Simulation summary

Formula & Case & Method & Remark & Result \\
\hline
Si(100)(2×1)-H, one H atop each dimer atom & etch step Cl2(g) → Cl (held as an anion, near the surface but with no covalent bond to it) + Cl (on a further Si and a further Si), with the surface's Si-Si parted (the first reaction of Cl2 near the Si-Si back bond of (*Si)2SiCl2; once the site has reacted with 1 HCl), lateral cell area of 1.18 nm² & rev-vdW-DF2//r²SCAN+rVV10 & r2SCAN+rVV10 missed its lab check on barriers; a lower path may exist; another bond may react more easily & activation barrier (from the adsorbed state) 0.31 eV; transition-state energy (relative to the separated reactants) 0.02 eV; reverse barrier 1.30 eV; overall barrier (largest rise from any state to a later one) 0.31 eV \\
amorphous SiO2 with 4.1 OH per nm² & reaction O-H* + LaCp3 → O-La(C5H5)2* + CpH (LaCp3 = tris(cyclopentadienyl)lanthanum), 1.45 nm² cell & r²SCAN+rVV10 & this method missed its lab check on barriers; one patch of a glass that a learned potential made; the slab has a lower form & activation barrier (from the adsorbed state) 0.62 eV; transition-state energy (relative to the separated reactants) -0.89 eV \\